crystal; space group; functional; shear modulus (Hill average) [GPa]; Young's modulus (Hill average) [GPa]; Poisson's ratio (Hill average); longitudinal speed of sound in a polycrystal [km/s]; transverse speed of sound in a polycrystal [km/s]; elastic Debye temperature [K]
Ag2HgSnTeSe3; Cm; PET-OMat-S (machine-learned potential); 13.12; 35.49; 0.352; 3.067; 1.464; 156.9